Simulation summary

compound  system  theory  remark  energy to move that O into the electrode [eV]
a shorted capacitor of polar (Pca21) Hf0.5Zr0.5O2 (001) between Hf(0001) electrodes  8 cation planes thick, ordered alloy, hcp Hf strained to fit the film, abrupt single-domain model, polarization counted from cubic fluorite, polarized from bottom to top, with one O moved from the film's outermost layer into the electrode at the bottom interface, one per 79 Å², neutral cell  PBEsol on r2SCAN+rVV10 geometries  the same calculation in r2SCAN+rVV10 missed its lab check; the electrode is strained by up to 5.1%  0.05